According to LDA+SOC, manganese nitride (Mn2N) (P-31m) has a theoretical energy gap of 0.00 eV.